DFT results

HSE06 run on GaCuLaSc (space group F-43m, #216) finished: bulk modulus B = 67 GPa
MACE-MPA-0 (machine-learned potential) run on ZrLaPO6 (space group P312, #149) finished: Voigt–Reuss–Hill shear modulus = 59.52 GPa, Hill Young's modulus E_H = 156.5 GPa, C11 = 257.8 GPa, C12 = 127.9 GPa, C13 = 79.93 GPa, C33 = 198.4 GPa
MACE-MPA-0 (machine-learned potential) run on Mn2BaSb2 (space group I4/mmm, #139) (remark: not the ground state) finished: minimum optical phonon frequency ω_min at the Γ point (imaginary modes negative) = 51.70 cm^-1
r2SCAN run on Pb2Fe (space group P4_2/mnm, #136) (remark: not the ground state) finished: electronic DOS in a window of about ±0.2 eV centered on the Fermi energy = 0.506 states/eV per atom, spin polarization around the Fermi energy = -14.97 %, largest local spin magnetic moment μ_spin = 2.861 μ_B